First-principles data

| Formula | System | Method | Remark | Result |
|---|---|---|---|---|
| gas-phase reaction ReCp(CO)2(CNMe) → ReCp(CO)(CNMe) + CO | CNMe: methyl isocyanide | a collision-limit estimate on CCSD(T)//PBE0-D3(BJ) | not checked against measurements; a ground state's spin is unsure | log10 of an upper bound on the high-pressure rate constant in s⁻¹ (200 °C) -13.2; log10 of an upper bound on the high-pressure rate constant in s⁻¹ (300 °C) -7.8; log10 of an upper bound on the high-pressure rate constant in s⁻¹ (400 °C) -4.0 |
| gas-phase reaction GaBr3(OMe2) → GaBr3 + Me2O | - | a collision-limit estimate on ωB97M(2)//PBE0-D3(BJ) | not checked against measurements | log10 of an upper bound on the high-pressure rate constant in s⁻¹ (200 °C) 7.2; log10 of an upper bound on the high-pressure rate constant in s⁻¹ (300 °C) 9.1; log10 of an upper bound on the high-pressure rate constant in s⁻¹ (400 °C) 10.4 |
| gas-phase reaction BCl2I → BClI + Cl | - | a collision-limit estimate on CCSD(T)//PBE0-D3(BJ) | not checked against measurements | log10 of an upper bound on the high-pressure rate constant in s⁻¹ (200 °C) -35.7; log10 of an upper bound on the high-pressure rate constant in s⁻¹ (300 °C) -26.5; log10 of an upper bound on the high-pressure rate constant in s⁻¹ (400 °C) -20.0 |
| the gas-phase reaction Cr(C6H6)(CO)3 → Cr(C6H6)(CO)2 + CO | - | a collision-limit estimate on PBE0-D3(BJ) | not checked against measurements; a ground state's spin is unsure | log10 of an upper bound on the high-pressure rate constant in s⁻¹ (200 °C) -2.5; log10 of an upper bound on the high-pressure rate constant in s⁻¹ (300 °C) 1.3; log10 of an upper bound on the high-pressure rate constant in s⁻¹ (400 °C) 3.9 |
| gas-phase reaction TiF3 → TiF2 + F | - | a collision-limit estimate on CCSD(T)//PBE0-D3(BJ) | not checked against measurements | log10 of an upper bound on the high-pressure rate constant in s⁻¹ (200 °C) -51.7; log10 of an upper bound on the high-pressure rate constant in s⁻¹ (300 °C) -39.7; log10 of an upper bound on the high-pressure rate constant in s⁻¹ (400 °C) -31.3 |
| gas-phase reaction InF3(PH3) → InF3 + PH3 | - | a collision-limit estimate on ωB97M(2)//PBE0-D3(BJ) | not checked against measurements | log10 of an upper bound on the high-pressure rate constant in s⁻¹ (200 °C) 7.5; log10 of an upper bound on the high-pressure rate constant in s⁻¹ (300 °C) 9.1; log10 of an upper bound on the high-pressure rate constant in s⁻¹ (400 °C) 10.2 |
| gas-phase reaction MgF → Mg + F | - | a collision-limit estimate on ωB97M(2)//PBE0-D3(BJ) | not checked against measurements | log10 of an upper bound on the high-pressure rate constant in s⁻¹ (200 °C) -32.7; log10 of an upper bound on the high-pressure rate constant in s⁻¹ (300 °C) -24.5; log10 of an upper bound on the high-pressure rate constant in s⁻¹ (400 °C) -18.7 |
| gas-phase reaction Pt(CO)4 → Pt(CO)3 + CO | - | a collision-limit estimate on PBE0-D3(BJ) | not checked against measurements | log10 of an upper bound on the high-pressure rate constant in s⁻¹ (200 °C) 11.1; log10 of an upper bound on the high-pressure rate constant in s⁻¹ (300 °C) 12.3 |
| the gas-phase reaction Co(MeCp)(CO)2 → Co(MeCp)(CO) + CO | - | a collision-limit estimate on CCSD(T)//PBE0-D3(BJ) | not checked against measurements; a large T1 diagnostic | log10 of an upper bound on the high-pressure rate constant in s⁻¹ (200 °C) -1.2; log10 of an upper bound on the high-pressure rate constant in s⁻¹ (300 °C) 2.3; log10 of an upper bound on the high-pressure rate constant in s⁻¹ (400 °C) 4.7 |
| gas-phase reaction ZnH(SH) → ZnH + SH | - | a collision-limit estimate on PBE0-D3(BJ) | not checked against measurements | log10 of an upper bound on the high-pressure rate constant in s⁻¹ (200 °C) -22.4; log10 of an upper bound on the high-pressure rate constant in s⁻¹ (300 °C) -15.6; log10 of an upper bound on the high-pressure rate constant in s⁻¹ (400 °C) -10.8 |
| gas-phase reaction ZnCl2(NH2Me) → ZnCl2 + MeNH2 | - | a collision-limit estimate on ωB97M(2)//PBE0-D3(BJ) | not checked against measurements | log10 of an upper bound on the high-pressure rate constant in s⁻¹ (200 °C) 5.7; log10 of an upper bound on the high-pressure rate constant in s⁻¹ (300 °C) 7.5; log10 of an upper bound on the high-pressure rate constant in s⁻¹ (400 °C) 8.9 |
| gas-phase reaction CoCp(chd) → CoCp + chd | chd: 1,3-cyclohexadiene | a collision-limit estimate on ωB97M-V//PBE0-D3(BJ) | not checked against measurements; unsure, as CCSD(T) disagrees | log10 of an upper bound on the high-pressure rate constant in s⁻¹ (200 °C) -4.1; log10 of an upper bound on the high-pressure rate constant in s⁻¹ (300 °C) 0.1; log10 of an upper bound on the high-pressure rate constant in s⁻¹ (400 °C) 3.1 |
| the gas-phase reaction GeCl3(NEt2) → GeCl3 + NEt2 | - | a collision-limit estimate on CCSD(T)//PBE0-D3(BJ) | not checked against measurements | log10 of an upper bound on the high-pressure rate constant in s⁻¹ (200 °C) -14.7; log10 of an upper bound on the high-pressure rate constant in s⁻¹ (300 °C) -8.7; log10 of an upper bound on the high-pressure rate constant in s⁻¹ (400 °C) -4.5 |
| gas-phase reaction Cr(CO)5(PMe3) → Cr(CO)5 + PMe3 | - | a collision-limit estimate on ωB97M(2)//PBE0-D3(BJ) | not checked against measurements | log10 of an upper bound on the high-pressure rate constant in s⁻¹ (200 °C) -7.0; log10 of an upper bound on the high-pressure rate constant in s⁻¹ (300 °C) -2.5; log10 of an upper bound on the high-pressure rate constant in s⁻¹ (400 °C) 0.6 |
| gas-phase reaction InF3(NCMe) → InF3 + MeCN | NCMe: acetonitrile | a collision-limit estimate on ωB97M-V//PBE0-D3(BJ) | not checked against measurements | log10 of an upper bound on the high-pressure rate constant in s⁻¹ (200 °C) 4.9; log10 of an upper bound on the high-pressure rate constant in s⁻¹ (300 °C) 7.0; log10 of an upper bound on the high-pressure rate constant in s⁻¹ (400 °C) 8.4 |
| gas-phase reaction PMe2Cl → PMe2 + Cl | - | a collision-limit estimate on CCSD(T)//PBE0-D3(BJ) | not checked against measurements | log10 of an upper bound on the high-pressure rate constant in s⁻¹ (200 °C) -21.4; log10 of an upper bound on the high-pressure rate constant in s⁻¹ (300 °C) -14.7; log10 of an upper bound on the high-pressure rate constant in s⁻¹ (400 °C) -10.0 |
| the gas-phase reaction AlEt3 → AlEt2 + Et | - | a collision-limit estimate on r2SCAN-D4//PBE0-D3(BJ) | not checked against measurements | log10 of an upper bound on the high-pressure rate constant in s⁻¹ (200 °C) -12.2; log10 of an upper bound on the high-pressure rate constant in s⁻¹ (300 °C) -6.6; log10 of an upper bound on the high-pressure rate constant in s⁻¹ (400 °C) -2.6 |
| gas-phase reaction Si(OMe)4 → Si(OMe)3 + OMe | - | a collision-limit estimate on ωB97M-V//PBE0-D3(BJ) | not checked against measurements | log10 of an upper bound on the high-pressure rate constant in s⁻¹ (200 °C) -37.7; log10 of an upper bound on the high-pressure rate constant in s⁻¹ (300 °C) -27.7; log10 of an upper bound on the high-pressure rate constant in s⁻¹ (400 °C) -20.7 |
| the gas-phase reaction SnF4(NH3) → SnF4 + NH3 | - | a collision-limit estimate on r2SCAN-D4//PBE0-D3(BJ) | not checked against measurements | log10 of an upper bound on the high-pressure rate constant in s⁻¹ (200 °C) 3.8; log10 of an upper bound on the high-pressure rate constant in s⁻¹ (300 °C) 6.1; log10 of an upper bound on the high-pressure rate constant in s⁻¹ (400 °C) 7.7 |
| gas-phase reaction TiBr4 → TiBr3 + Br | - | a collision-limit estimate on r2SCAN-D4//PBE0-D3(BJ) | not checked against measurements | log10 of an upper bound on the high-pressure rate constant in s⁻¹ (200 °C) -19.8; log10 of an upper bound on the high-pressure rate constant in s⁻¹ (300 °C) -13.3; log10 of an upper bound on the high-pressure rate constant in s⁻¹ (400 °C) -8.7 |
| gas-phase reaction GaCl2(acac) → GaCl2 + acac | acac: acetylacetonato | a collision-limit estimate on r2SCAN-D4//PBE0-D3(BJ) | not checked against measurements | log10 of an upper bound on the high-pressure rate constant in s⁻¹ (200 °C) -25.8; log10 of an upper bound on the high-pressure rate constant in s⁻¹ (300 °C) -17.6; log10 of an upper bound on the high-pressure rate constant in s⁻¹ (400 °C) -11.9 |
| gas-phase reaction TiCl2(NH2)2 → TiCl(NH2)2 + Cl | - | a collision-limit estimate on ωB97M(2)//PBE0-D3(BJ) | not checked against measurements | log10 of an upper bound on the high-pressure rate constant in s⁻¹ (200 °C) -28.7; log10 of an upper bound on the high-pressure rate constant in s⁻¹ (300 °C) -20.8; log10 of an upper bound on the high-pressure rate constant in s⁻¹ (400 °C) -15.2 |
| the gas-phase reaction [ZnH(OEt)]2 → 2 ZnH(OEt) | - | a collision-limit estimate on ωB97M-V//PBE0-D3(BJ) | not checked against measurements | log10 of an upper bound on the high-pressure rate constant in s⁻¹ (200 °C) 0.9; log10 of an upper bound on the high-pressure rate constant in s⁻¹ (300 °C) 4.0; log10 of an upper bound on the high-pressure rate constant in s⁻¹ (400 °C) 6.2 |
| the gas-phase reaction CrO2 → CrO + O | - | a collision-limit estimate on r2SCAN-D4//PBE0-D3(BJ) | not checked against measurements | log10 of an upper bound on the high-pressure rate constant in s⁻¹ (200 °C) -41.9; log10 of an upper bound on the high-pressure rate constant in s⁻¹ (300 °C) -31.7; log10 of an upper bound on the high-pressure rate constant in s⁻¹ (400 °C) -24.5 |
| gas-phase reaction HfEt3 → HfEt2 + Et | - | a collision-limit estimate on PBE0-D3(BJ) | not checked against measurements | log10 of an upper bound on the high-pressure rate constant in s⁻¹ (200 °C) -11.5; log10 of an upper bound on the high-pressure rate constant in s⁻¹ (300 °C) -6.1; log10 of an upper bound on the high-pressure rate constant in s⁻¹ (400 °C) -2.3 |
| gas-phase reaction Zn(SH)2 → Zn(SH) + SH | - | a collision-limit estimate on ωB97M(2)//PBE0-D3(BJ) | not checked against measurements | log10 of an upper bound on the high-pressure rate constant in s⁻¹ (200 °C) -21.4; log10 of an upper bound on the high-pressure rate constant in s⁻¹ (300 °C) -14.6; log10 of an upper bound on the high-pressure rate constant in s⁻¹ (400 °C) -9.9 |
| the gas-phase reaction PtMe2(cod) → PtMe(cod) + Me | cod: 1,5-cyclooctadiene | a collision-limit estimate on PBE0-D3(BJ) | not checked against measurements | log10 of an upper bound on the high-pressure rate constant in s⁻¹ (200 °C) -13.0; log10 of an upper bound on the high-pressure rate constant in s⁻¹ (300 °C) -7.3; log10 of an upper bound on the high-pressure rate constant in s⁻¹ (400 °C) -3.4 |
| gas-phase reaction WCl5(OSiMe3) → WCl5 + OSiMe3 | - | a collision-limit estimate on ωB97M-V//PBE0-D3(BJ) | not checked against measurements; unsure, as CCSD(T) disagrees; spin-orbit coupling is treated only roughly | log10 of an upper bound on the high-pressure rate constant in s⁻¹ (200 °C) -15.2; log10 of an upper bound on the high-pressure rate constant in s⁻¹ (300 °C) -9.1; log10 of an upper bound on the high-pressure rate constant in s⁻¹ (400 °C) -4.8 |
| gas-phase reaction TeCl(NH2) → TeCl + NH2 | - | a collision-limit estimate on ωB97M(2)//PBE0-D3(BJ) | not checked against measurements; spin-orbit coupling is treated only roughly | log10 of an upper bound on the high-pressure rate constant in s⁻¹ (200 °C) -9.1; log10 of an upper bound on the high-pressure rate constant in s⁻¹ (300 °C) -4.5; log10 of an upper bound on the high-pressure rate constant in s⁻¹ (400 °C) -1.3 |
| the gas-phase reaction Pd(dmp)2 → Pd(dmp) + dmp | dmp: 3-dimethylaminopropyl | a collision-limit estimate on r2SCAN-D4//PBE0-D3(BJ) | not checked against measurements | log10 of an upper bound on the high-pressure rate constant in s⁻¹ (200 °C) -13.8; log10 of an upper bound on the high-pressure rate constant in s⁻¹ (300 °C) -7.4; log10 of an upper bound on the high-pressure rate constant in s⁻¹ (400 °C) -2.9 |
| gas-phase reaction MoCl5(OtBu) → MoCl5 + OtBu | - | a collision-limit estimate on ωB97M(2)//PBE0-D3(BJ) | not checked against measurements | log10 of an upper bound on the high-pressure rate constant in s⁻¹ (200 °C) -5.1; log10 of an upper bound on the high-pressure rate constant in s⁻¹ (300 °C) -0.8; log10 of an upper bound on the high-pressure rate constant in s⁻¹ (400 °C) 2.3 |
| gas-phase reaction RuCpEt(CO)2 → RuCp(CO)2 + Et | - | a collision-limit estimate on ωB97M-V//PBE0-D3(BJ) | not checked against measurements | log10 of an upper bound on the high-pressure rate constant in s⁻¹ (200 °C) -3.9; log10 of an upper bound on the high-pressure rate constant in s⁻¹ (300 °C) 0.3; log10 of an upper bound on the high-pressure rate constant in s⁻¹ (400 °C) 3.2 |